Calculated properties

α-cristobalite SiO2(101) surface with 4.9 single silanol groups per nm², band of the Mo-O stretch of O bonded to Mo (mixed with the Si-O stretch of O bonded to Mo and Si; the higher in wavenumber of 2 such; one mode per cell) at the reacting site after the step O-MoOCl3* + H → O-MoOCl2* + HCl (earlier: MoOCl4 binds at O-H and loses Cl as HCl), A_cell = 1.6 nm² | rev-vdW-DF2 (remark: not checked against measurements; the product may have lower forms) | infrared intensity I⊥ (per cell, field perpendicular to the surface plane): 110 km/mol